Calculated properties

1. Mg$_2$ZnCdO$_4$ (space group P1, #1), ordered variant in Cm: rev-vdW-DF2 (remark: doubtful: it includes the strain energy of another functional's geometry) total-energy difference E − E(ordered C2/m) 3.828 meV per atom
2. CaGdPTe (space group R3m): HSE06 enthalpy of formation -1.69 eV atom⁻¹
3. Ba$_2$Cu$_2$Cd$_2$Te$_5$ (space group P1, #1): r2SCAN directionally averaged hole effective mass (harmonic mean) 0.417 m_0
4. Ti2MnRh2AuGa2 (space group P-4m2), on the lattice of Ti2MnRh2CuGa2: AM05 average DOS within approximately ±0.2 eV of the Fermi level 0.378 states/eV per atom
5. GeSi$_6$C$_3$ (space group R3m, #160): rev-vdW-DF2 (remark: doubtful: the cells may differ in a second way, such as a distortion that only some of them made, so their differences needn't come from the stated change) average DOS within approximately ±0.2 eV of the Fermi level 0.291 states/eV per atom
6. Cr$_4$SnS$_8$ (space group F$\bar{4}$3m, #216), tetrahedral spin order: PBEsol magnetization M 0.00 μB per atom
7. rhodplumsite (Rh$_3$Pb$_2$S$_2$), -1.6% (0001) biaxial strain: r2SCAN average DOS within approximately ±0.2 eV of the Fermi level 0.468 states/eV per atom, E(ε) − E(0) 5.810 meV per atom, mean biaxial stress (tension positive) -3.311 GPa
8. Cd5Se4Te (space group I4/mmm): MACE-MPA-0 (machine-learned potential) elastic constant C$_{44}$ 21.39 GPa, Voigt-Reuss-Hill Poisson ratio ν$_{VRH}$ 0.299, polycrystalline longitudinal sound velocity 3.449 km/s, v$_t$ (polycrystal) 1.845 km/s, Θ$_D$ (elastic) 210.3 K
9. HfZrMo$_4$O$_{16}$ (space group C2, #5): SevenNet-0 (machine-learned potential) mean atomic volume 13.6 Å³/atom
10. FrK$_2$AgAu$_2$Bi$_2$ (space group C2/m, #12): r2SCAN strong-absorption onset (α = 10 μm⁻¹) 1.626 eV, 589 nm reflectivity 41.89 %, index of refraction n for 589 nm light 3.976, Im(ñ) at 589 nm 1.615, index of refraction n for 193 nm light 1.193, Im(ñ) at 193 nm 1.323
11. Mn2STe (space group I-42d): r²SCAN+rVV10 (remark: not the ground state) mean atomic volume 26.6 Å³/atom
12. CoNiAl (space group I4mm): RPA@PBEsol (remark: doubtful: it includes the strain energy of another functional's geometry) enthalpy of formation -0.23 eV atom⁻¹